Calculated properties

DFT-r2SCAN run on Ge₃SnSi₂N₈ [Pm] finished: effective mass of electrons = 0.31 m0
DFT-PBEsol run on Cu₃VSeS₃ [R3m] finished: effective mass of electrons = 1.60 m0
DFT (LDA) run on Al3P2As [P3m1] finished: effective mass of electrons = 0.32 m0
PW91 run on Sc₂AsPO₈ [I4̄m2] finished: effective mass of electrons = 0.86 m0
DFT (LDA) run on BiSbSeTe₂ [Pm], sheet, 2-layer finished: effective mass of electrons = 0.10 m0
DFT (LDA) run on Sc3In2N5 [C2/m] finished: effective mass of electrons = 0.47 m0
DFT-PBE run on CsRbO₆Cl₂ [R3m] finished: effective mass of electrons = 1.71 m0
MS2 run on GeH [P-3m1], sheet, 3 layers finished: effective mass of electrons = 0.07 m0
DFT (LDA) run on WAsBr [P6₃mc] finished: effective mass of electrons = 0.46 m0
RPBE run on InAlO₃ [R3c] finished: effective mass of electrons = 0.29 m0
DFT (LDA) run on In₂SeS [P3̄m1] finished: effective mass of electrons = 0.07 m0
DFT (LDA) run on ZrPtS2Se2 [Pm] (remark: doubtful) finished: effective mass of electrons = 0.51 m0